Calculated properties

At the rev-vdW-DF2 on r2SCAN+rVV10 geometries level, one H2 molecule in borosilicate glass with a 4:15 molar ratio of boron to silicon (model composition Si30B8O72) (at one cell's lowest site, centred 2.98 Å from the nearest atom of the undisturbed glass, closest contact H to O 2.68 Å) (remark: not checked against measurements; the glass is a bond-switching model) shows a ΔE_sol (free gas → dissolved state, negative if exothermic) of -0.14 eV.